DFT results

* Mg-Y-Ir-Au compound Mg3Y3Ir2Au, (10-10) surface slab, film thickness ~13 Å, plane indexed on the ordered lattice: PBEsol lattice constant a 3.985 Å, lattice constant b 7.327 Å, mean distance to the nearest neighbour 2.724 Å, height between the outermost atoms 11.39 Å
* yttrium indium vanadium oxide (YInV2O8) [#119], tin-for-vanadium substitution (site 2 of 2), site fraction 1/6: r2SCAN lattice constant a 7.033 Å, lattice constant c 6.388 Å, mean distance from the doped site to its 4 nearest neighbours 1.918 Å, change in volume per atom 3.123 %
* Ca2O2Cl3 [#12]: r2SCAN lattice constant a 12.40 Å, lattice constant b 4.038 Å, lattice constant c 6.180 Å, density 2.372 g/cm³, mean distance to the nearest neighbour 2.239 Å, β of the conventional cell 98.70 °
* aluminum arsenide (AlAs) [#136], tin-for-arsenic substitution, site fraction 1/16: r2SCAN lattice constant a 6.917 Å, lattice constant c 4.071 Å, mean distance from the doped site to its 4 nearest neighbours 2.621 Å, change in volume per atom 1.677 %
* strontium bismuth phosphide (Sr4BiP2) [#122], lead-for-bismuth substitution, site fraction 1/4: r2SCAN lattice constant a 9.638 Å, lattice constant c 9.497 Å, mean distance from the doped site to its 8 nearest neighbours 3.488 Å, change in volume per atom 0.134 %
* Chevrel-phase Mo3S4, antimony-for-molybdenum substitution, site fraction 1/12: r2SCAN lattice constant a 9.405 Å, lattice constant c 10.91 Å, mean distance from the doped site to its 10 nearest neighbours 2.876 Å, change in volume per atom 3.500 %
* ZnMoO4 [P2/c], Re substituting for Zn, 1 in 4: r2SCAN lattice constant a 4.643 Å, lattice constant b 5.679 Å, lattice constant c 4.978 Å, mean distance from the doped site to its 6 nearest neighbours 1.996 Å, change in volume per atom 0.410 %
* In15HgP8As8 [#1]: r2SCAN lattice constant a 8.454 Å, lattice constant b 8.482 Å, lattice constant c 12.78 Å
* rock-salt InTe, antimony-for-indium substitution, 6.25% Sb-doped: r2SCAN lattice constant a 6.241 Å
* zirconium titanium carbide (Zr6TiC7) [#12], hafnium-for-zirconium substitution (site 1 of 3), site fraction 1/18: r2SCAN lattice constant a 5.712 Å, lattice constant b 3.298 Å, lattice constant c 18.88 Å, mean distance from the doped site to its 6 nearest neighbours 2.325 Å, change in volume per atom -0.218 %
* L12 TaCo3 [Pm-3m], Mg substituting for Ta, 1 in 8: r2SCAN lattice constant a 3.597 Å, mean distance from the doped site to its 12 nearest neighbours 2.550 Å, change in volume per atom -0.285 %
* K2Pb2AsSb [#156], bismuth-for-antimony substitution, site fraction 1/4: r2SCAN lattice constant a 4.467 Å, lattice constant c 12.51 Å, mean distance from the doped site to its 3 nearest neighbours 3.030 Å, change in volume per atom 0.580 %
* Ca-Mg-Zn compound Ca2Mg3Zn [#166], gold-for-zinc substitution, site fraction 1/4: r2SCAN lattice constant a 6.045 Å, lattice constant c 14.60 Å, mean distance from the doped site to its 6 nearest neighbours 2.950 Å, change in volume per atom -0.843 %
* Au-Cu-In compound Au3CuIn [#14]: PBEsol lattice constant a 7.255 Å, lattice constant b 5.563 Å, lattice constant c 8.699 Å, density 15.24 g/cm³, mean distance to the nearest neighbour 2.668 Å, β of the conventional cell 107.3 °
* Hf5Si4 [P-31m]: r2SCAN lattice constant a 8.114 Å, lattice constant c 5.553 Å
* Ni3C [R-3c], Cl substituting for C, 25% Cl: r2SCAN lattice constant a 4.701 Å, lattice constant c 12.96 Å, mean distance from the doped site to its 6 nearest neighbours 2.159 Å, change in volume per atom 7.831 %